Computed values

Formula  Symmetry  Case  Theory  Remark  Result
TiFeCoSi  F4̄3m  +0.75% biaxial strain parallel to (001)  PBEsol+DMFT  -  largest paramagnetic-state d-shell local moment at long times 0.501 Bohr magnetons; largest equal-time local magnetic moment of any d shell 1.696 Bohr magnetons; ratio of the quasiparticle effective mass to the band mass 1.780
LaPtZn₂  R3m  -  DFT (PBEsol)  without LO-TO splitting  maximum zone-center phonon frequency (no LO-TO splitting) 208 cm-1
Ca5S4Se  C2/m  -  r2SCAN meta-GGA  -  volume 23.7 Å³ per atom
Ga₃In₂N₄Sb  Imm2  -  r2SCAN meta-GGA  -  calculated density 6.032 g/cm³; mean nearest-neighbour distance 2.074 Å; unit cell dimension a 3.236 Å; b-axis length 3.305 Å; lattice parameter c 31.74 Å; mean distance d_avg of the 4 nearest atoms from the N site 2.033 Å
Ca₂CuIn  P4/mmm  -  r2SCAN-L  doubtful  ⟨vF⟩ 4.742 10⁵ m/s
B2 RuAl  -  [001]–[110] shear strain: +3%  DFT (PBEsol)  -  lowest ω_opt(Γ) (< 0 if imaginary) 302.3 cm-1
Mg₂SSe  R3̄m  -  r2SCAN meta-GGA  -  volume 18.9 Å³ per atom
Ga₅P₃Sb₂  I4̄m2  in the Al₅P₃Sb₂ lattice  mTASK  -  theoretical minimum direct band gap 1.181 eV